Computed values

HSE06 ΔSCF on r2SCAN+rVV10 geometries predicts that a surface Ga atom (bonded to 4 N; 1.7 Å below the surface's top heavy atom; one of 6 alike) of (10-10) surface of GaN with one NH2 group bound to each outermost gallium atom and one hydrogen atom to each outermost nitrogen atom (remark: its lab check passed, but had no case like this) has a Ga 2p3/2 core-level shift with respect to the substrate line of 0.09 eV.
HSE06 ΔSCF on r2SCAN+rVV10 geometries predicts that a Ga atom (in C2H6Ga; bonded to 2 C, and to As of the surface) of reacted GaMe3 (split into C2H6Ga (on As) and CH3 (on Ga)) on clean GaAs(110) (coverage 0.74 × 10¹⁴ cm⁻²) (remark: not checked against measurements; other products may be lower) has a ΔEB(Ga 2p3/2) with Ga bonded to 3 C in gas-phase GaMe3 as zero of -0.74 eV.
PBEsol ΔSCF on r2SCAN+rVV10 geometries predicts that a Ga atom (bonded to 3 C, and to O of the surface) of intact adsorbed GaEt3 on low-cristobalite SiO2 (101) facet terminated by single silanols at 4.9/nm² (coverage 0.61 × 10¹⁴ cm⁻²) (remark: not checked against measurements) has a core-level Ga 2p3/2 binding-energy shift (relative to Ga bonded to 3 C in gaseous GaEt3) of -1.16 eV.
HSE06 ΔSCF on r2SCAN+rVV10 geometries gives a surface Ga atom (bonded to 4 O, and to O of the adsorbate; 2.6 Å below the adsorbate-free surface's top heavy atom) beside intact adsorbed H2O on non-crystalline InGaZnO4 carrying 6.9 OH per nm² of surface (coverage 0.86 × 10¹⁴ cm⁻²) (remark: its lab check passed, but had no case like this; one small patch, and a learned potential made the glass; the surface is metastable, as it has a lower form) a Ga 2p3/2 core-level shift with respect to the substrate line of 0.55 eV.
r2SCAN ΔSCF on r2SCAN+rVV10 geometries gives a surface Ga atom (bonded to 6 O; 1.5 Å below the surface's top heavy atom; one of 4 alike) of β-Ga2O3 (010) surface without adsorbates (remark: its lab check passed, but had no case like this; the surface is metastable, as it has a lower form) a Ga 2p3/2 core-level shift with respect to the substrate line of -0.01 eV, a Ga 2p3/2 core-level shift excluding final-state screening, relative to the same line of the substrate of -0.11 eV and a final-state contribution to the Ga 2p3/2 core-level shift relative to the substrate peak of 0.10 eV.
PBEsol ΔSCF on r2SCAN+rVV10 geometries gives a Ga atom (in C4H10Ga; bonded to 2 C, and to 2 N of the surface) of the adsorbed product of the step N-H* + GaEt3 → N-GaEt2* + C2H6 on β-Si3N4(0001) surface with 6.0 NH2 and 6.0 NH groups per nm² (coverage 0.67 × 10¹⁴ cm⁻²) (remark: not checked against measurements; the product may have lower forms) a core-level Ga 2p3/2 binding-energy shift (relative to Ga bonded to 3 C in gaseous GaEt3) of -2.48 eV.